| compound | space group | system | theory | remark | top optical phonon [cm-1] |
|---|---|---|---|---|---|
| C2N2S3 | Pnma | lattice parameters set to C2N2Se3 values | HSE06+D3(BJ) | without LO-TO splitting | 2266 |
| Ni2In5 | C2/m | - | SevenNet-0 (machine-learned potential) | without LO-TO splitting | 210 |
| Sn4FeAl2O | P-3m1 | - | SevenNet-l3i5 (machine-learned potential) | without LO-TO splitting | 252 |
| MoWO5 | C2/c | - | MACE-MPA-0 (machine-learned potential) | without LO-TO splitting | 849 |
| Fe5Pt4Ni | Pmmm | - | MACE-MPA-0 (machine-learned potential) | without LO-TO splitting | 225 |
| tungsten(VI) oxide | P6/mmm | - | DFT-PBEsol | without LO-TO splitting | 851 |
| Nb3Au5 | P4/mmm | - | SevenNet-0 (machine-learned potential) | without LO-TO splitting | 173 |
| Hf5Al | P-62m | - | DFT-PBEsol | without LO-TO splitting | 263 |
| SnSi5 | P2/c | - | PET-OMat-S (machine-learned potential) | without LO-TO splitting | 483 |
| C6H8N2 | P2_1/c | external pressure of 4.5 GPa | PET-MAD-S 1.6+D3(BJ) (machine-learned potential) | without LO-TO splitting | 3179 |
| LiCd2GaSe4 | I-4 | - | MACE-MPA-0 (machine-learned potential) | without LO-TO splitting | 327 |
| B6N3As2Sb | Cm | - | PET-MAD-S 1.6 (machine-learned potential) | without LO-TO splitting | 1079 |